First-principles data

Crystal & Symmetry & Functional & Result \\
\hline
RbIO₃ & R3m, rhombohedral & r²SCAN & Fröhlich coupling α of the electrons 2.97; binding of the electrons' large polaron 94.4 meV; Fröhlich coupling α of the holes 4.26; binding of the holes' large polaron 139.3 meV; electronic permittivity behind the polarons 3.32; static permittivity behind the polarons 7.5 \\
TlVO₃·H₂O & P2₁, monoclinic & r²SCAN & Fröhlich coupling α of the electrons 9.72; Fröhlich coupling α of the holes 7.61; electronic permittivity behind the polarons 3.73; static permittivity behind the polarons 12.3; mean energy of the longitudinal polar phonons 40 meV \\